Within DFT-HSE06, β-Y₂Si₂O₇ is found to have a theoretical electronic band gap of 6.59 eV.

Within DD-RSH-CAM with spin-orbit coupling, Zn2TeS in I-42d is found to have a theoretical electronic band gap of 2.91 eV. When ZnS0.5Te0.5 (alloy) is measured, the band gap is 2.36 eV.

Zr₃Ca₂O₈ in C2/m, #12 was studied in DD-r²SCANH with spin-orbit coupling, where its theoretical electronic band gap equals 6.69 eV.

Within DFT-r2SCAN, Al₂Zn₁₅La₂ in R-3m, #166 is found to have a theoretical electronic band gap of 0.00 eV.